wurtzite AlN in P63mc, O on N's site next to O on N's site, charge -1, spin 1/2, about C1 symmetry, nucleus: Al with 3 N at 1.94 to 1.98 Å and 1 Al at 2.54 Å, 3.0 Å from the atom with the most spin / r2SCAN on HSE06 geometries (remark: this charge is never the stable one; the isotropic part lacks core polarization) / isotropic component of the aluminum-27 hyperfine interaction: -76.6 MHz / ²⁷Al anisotropic hyperfine constant b (A∥ = a + 2b): 12.6 MHz
gaseous PH2(NEtMe), name: (ethylmethylamino)phosphine / binary-encounter-Bethe (BEB) theory on G0W0 levels//ωB97X-D3(BJ) (remark: this method missed its lab check) / peak value of the total electron ionisation cross-section Q_ion: 15.9 Å²
chlorinated monoclinic HfO2(-111), with 2.3 terminal Cl and 6.9 bridging Cl per nm², surface Hf atom (bonded to 4 O and 3 Cl, and to O of the adsorbate; 1.9 Å below the adsorbate-free surface's top heavy atom) beside intact adsorbed MeOH, coverage 0.76 per nm² / HSE06 ΔSCF on r2SCAN+rVV10 geometries (remark: its lab check passed, but had no case like this; its calibration, in a metal, may not carry over; less sure for a transition metal in a compound) / Hf 4f7/2 binding energy (referenced to the vacuum level of the adsorbate-free surface, calibrated to one measured line): 23.51 eV
gaseous Cu(NMe2), name: (dimethylamido)copper / binary-encounter-Bethe (BEB) theory on G0W0 levels//ωB97X-D3(BJ) (remark: not checked against measurements) / peak value of the total electron ionisation cross-section Q_ion: 13.4 Å² / electron energy at the ionization cross section maximum: 83 eV
polar orthorhombic (Pca21) Hf0.5Zr0.5O2 with Al on 12.5% of the cation sites and Mo on 6.25% of the cation sites, stress-free, one quasi-random Hf13Zr13Al4Mo2O64 cell, uniform polarization reversal with oxygen crossing the cation planes, through Pbcm / LDA (remark: the same calculation in r2SCAN+rVV10 missed its lab check; real films switch at far lower fields) / intrinsic coercive field from the maximum slope of the switching path, forward: 16.0 MV/cm / homogeneous-switching coercive field from the path's steepest slope, backward: 15.6 MV/cm
Sb at the Σ13 (431)[-111] symmetric tilt grain boundary in bcc Mo, one solute atom per 1.01 nm² / r²SCAN (remark: this method missed its lab check) / segregation energy at the preferred site with respect to the substitutional position in bulk Mo (negative = exothermic): -0.77 eV
a 4-atom Pd cluster on a free monolayer of MoS2, with one top S in 16 missing, lowest form found, unreacted with the surface / r2SCAN+rVV10 (remark: this method missed its lab check; the flat form isn't level) / per-atom atomization energy of the supported cluster, to free atoms and the bare surface: 3.35 eV
(101)-oriented alpha-cristobalite SiO2 with 4.9 Q3 Si-OH surface sites per nm², band of the O-H stretch of weakly hydrogen-bonded OH bonded to Si (the lower in wavenumber of 2 such; one mode per cell) at the reacting site before the step O-H* + Si(nPr)Cl3 → O-Si(nPr)Cl2* + HCl, simulation cell of 1.6 nm² / r2SCAN+rVV10 (remark: such values missed their lab check in r2SCAN+rVV10; rough for a hydrogen-bonded group) / anharmonicity-corrected wavenumber (Morse model): 3500 1/cm
Ru in No. 194, K diffusion by exchange with a vacancy, on the Ru sublattice, in a pair with one Ru vacancy / r²SCAN (remark: not checked against measurements) / migration barrier in all three dimensions: 2.68 eV / peak energy of the highest impurity–vacancy exchange step, measured from the most strongly bound impurity–vacancy pair: 2.68 eV / impurity–vacancy binding energy (positive if attractive): 1.59 eV
amorphous In-Ga-Zn oxide (In:Ga:Zn = 2:3:1), In atom (bonded to 5 O; to 6 O without the defect; 2.35 Å from the defect) at an O vacancy holding one H (charge -1; as H on metal; the missing O was bonded to 3 In and 1 Ga; nearest metals Ga at 2.0 Å, In at 2.3 Å, In at 2.3 Å, In at 2.4 Å and Ga at 2.8 Å) / HSE06 on r2SCAN geometries (remark: such values missed their lab check, which had only other elements; a learned potential made the glass; it may ionize in a larger cell; metals trap two of the electrons, and in HSE06 such forms are almost never as stable as charge +1; includes a lasting rearrangement of the glass) / ¹¹⁵In NQCC (C_Q): -339 MHz
amorphous Ga-Zn oxide (Ga:Zn = 2:1), Ga atom (bonded to 4 O; 3.87 Å from the defect) at interstitial H (charge +1; as a hydroxyl; nearest metals Ga at 2.4 Å, Zn at 2.5 Å, Zn at 2.6 Å, Ga at 2.8 Å and Ga at 3.1 Å) / r²SCAN (remark: not checked against measurements; a learned potential made the glass; without the cell's charged background, about 0.2 eV higher per unit of positive charge; with the core hole its sign may differ) / initial-state ΔBE(Ga 1s) vs. the Ga mean in the defect-free film: 0.21 eV / initial-state Ga 1s core-level binding energy shift relative to the same atom in the defect-free structure: 0.03 eV
Si3H8* dissociation to SiH3SiH2SiH2* and H* on the Ni/Si-terminated NiSi(111) surface at a preadsorbed CO coverage of 8.6 nm⁻², A = 1.16 nm² / r2SCAN+rVV10//rev-vdW-DF2 (remark: the same calculation in rev-vdW-DF2 missed its lab check on clean surfaces' barriers; the surface itself rearranges; the layer rearranges into a higher form than its reference, and a lower one may exist; the saddle is mainly another motion than the bond's breaking) / forward barrier E_a,fwd, referenced to the adsorbed reactant: 1.22 eV / reverse activation energy relative to the separately adsorbed products: 1.66 eV / saddle-point energy with respect to the gaseous reactant: 0.77 eV
amorphous InZnO_x (In/Zn = 5/1), In atom (bonded to 5 O and 1 H; to 6 O without the defect; 2.03 Å from the defect) at interstitial H (charge -1; as H on metal; nearest metals In at 1.9 Å, In at 2.0 Å, Zn at 2.7 Å, In at 2.9 Å and In at 3.5 Å) / HSE06 on r2SCAN geometries (remark: such values missed their lab check, which had only other elements; a learned potential made the glass; usually not the lowest form at this charge; includes a lasting rearrangement of the glass) / ¹¹⁵In NQCC (C_Q): -106 MHz
Si(100)-(2×1) surface with every surface dimer terminated by one F per atom, etch step (*Ge)(*Si)SiF2 + F(g) → (*Ge)SiF3 + *Si• (F• breaking the Si-Si back bond; once the site has reacted with 1 F2; Ge in place of one of the site's Si neighbours), cell area 1.18 nm² / r2SCAN+rVV10 (remark: the path was followed in a higher electronic state) / reaction ZPE change, ΔZPE_rxn (product minus separated reactants): 0.06 eV
oxidative addition reaction Ir(CH2CHCH2)(CO)3 + HI → IrH(CH2CHCH2)I(CO)3 in the gas phase / ωB97X-D3(BJ) (remark: the path may end in a higher isomer of the product) / entropy of reaction at 298 K and 1 bar: -136.2 J/(mol K) / ΔZPE of reaction: 11.0 kJ mol⁻¹
S at the O site near the interface of a-HfO2 on ML WS2, 0.7 Å into the amorphous HfO2 from interface 1, at a site bonded to 2 Hf, Fermi level at the VBM of monolayer WS2, against orthorhombic S8 and O2 molecules / r2SCAN+rVV10 (remark: one site in one model; not checked against measurements) / defect formation energy in charge state +1: 2.59 eV / defect formation energy in charge state 0: 2.79 eV
amorphous InGaZnO4 with 6.9 OH per nm², band of the twist of CH2 bonded to C and N (mixed with the rock of CH3 bonded to C; the lower in wavenumber of 2 such; one mode per cell) at the reacting site before the step O-SiH2(NEt2)* + H2O → O-SiH2(OH)* + HNEt2 (earlier: SiH2(NEt2)2 binds at O-H and loses NEt2 as HNEt2), 1.2 nm² cell / r2SCAN+rVV10 (remark: one small patch, and a learned potential made the glass) / relative weight of the specified vibration in the band: 78 %
BiSbTe3 in No. 10, C substituting for Bi, ordered phase of the alloy / r2SCAN+rVV10 with HSE06 band edges (remark: an unsure finite-size correction; a charge may not be stable; this method missed its lab check on levels) / zero-phonon line energy E_ZPL for capture of a hole by the defect with charge -1: 0.43 eV
an O vacancy near the interface of orthorhombic HfO2(100) on amorphous Al2O3, 0.1 Å into the amorphous Al2O3 from interface 2, at a site bonded to 2 Al + 2 Hf / TASK (remark: one site in one model; a lower structure may be missing; the same calculation in HSE06 missed its lab check) / defect charge transition energy (+2/0) above the valence band edge of orthorhombic HfO2: 3.98 eV
TaC in No. 225, suspended (100)-oriented film, 0.89 nm in thickness,, 4-layer slab / RPBE on rescaled r2SCAN geometries (remark: this method missed its lab check on elements' work functions) / electron work function: 3.37 eV
theta-Al2O3 in C2/m, N on O's site next to N on O's site, charge +1, spin 1/2, on the O site with 3 Al at a mean 1.79 Å and the O site with 3 Al at a mean 1.79 Å, about C2h symmetry, nucleus: N with 1 N at 1.39 Å and 3 Al at 1.99 to 2.04 Å, part of the defect and with the most spin, mean of 2 alike / r2SCAN on HSE06 geometries (remark: this charge is never the stable one) / ¹⁴N quadrupole coupling constant e²qQ/h: -4.64 MHz / N↑ − N↓ in the atom's Voronoi cell: 0.386 electrons
partially Cl-substituted Ge(100)-(2×1) with one OH and one H per dimer and all OH on the same side of the row, 1.6 OH nm⁻² exchanged for Cl, reaction OH(surface) + HCl(g) → Cl(surface) + H2O(g), cell area 1.28 nm² / r2SCAN+rVV10 (remark: this method missed its lab check on metals) / average ΔE of reaction over the coverage range from zero to the present coverage: -0.61 eV / mean reaction energy between 0.8 nm⁻² and this coverage: -0.61 eV
the reaction Ir(Cp)* → Ir(cyclo[CCHCHCHCH])* + H* on Ir(100) / harmonic transition-state theory on RPBE//rev-vdW-DF2 / log10 of the forward rate constant in s⁻¹ at 200 °C: -5.9 / log10 of the forward rate constant in s⁻¹ at 300 °C: -2.8 / log10 of the forward rate constant in s⁻¹ at 400 °C: -0.6
the reaction Ta(N(CH3)2)4(NH2)* → Ta(N(CH3)2)3(NH2)* + N(CH3)2* on N-terminated ε-TaN(10-11) / rev-vdW-DF2 (remark: this method puts whole depositions too far uphill) / energy of reaction with all species adsorbed separately: -2.33 eV